Simulation summary

Calculations on Ta2WRe [#225] with DFT (r2SCAN) yield a bulk modulus B of 280 GPa.